{"formula": "IGZO", "sg": "#160", "case": "B-on-Zn substitution, single-mode RTA at T = 300 K, ordered approximant, net defect charge +1 e, 1×10²⁶ defects/m³, e-ph scattering omitted", "xc": "r2SCAN + T-matrix and Boltzmann transport", "remark": "this method missed its lab check on dopants that give free carriers; the defect's scattering is probably a little low; the real, disordered material conducts heat much less well", "phonon MFP Λ at κ_cum/κ_L = 50% [nm]": 240}